DFT results

crystal; space group; case; functional; remark; result
elpasolite CuNaK2F6; -; -; DFT (PBEsol); not the ground state; formation energy from the elements -2.3 eV/atom
BaPd5Au7 intermetallic; C2; neutral V(Au) (next to 7 Au, 1 Ba and 6 Pd), 26-atom supercell, referenced to the pure elements; r2SCAN+SOC; doubtful: it includes the strain energy of another functional's geometry; E_f 1.0 eV
Ba2Au4Ga3Sn intermetallic; C222; -; OFR2; -; electronic DOS in a window of about ±0.4 eV centered on the Fermi energy 0.480 states/eV per atom
IrCu3 intermetallic; P63/mmc; (10-10) face, 4.5 Å thick film; DFT (PBEsol); -; vacuum work function 5.1 eV